According to r²SCAN, Co1 Mo4 Ni3 Si4 (Pm) has a ⟨d⟩ from the Mo site to its 11 NNs of 2.690 angstrom.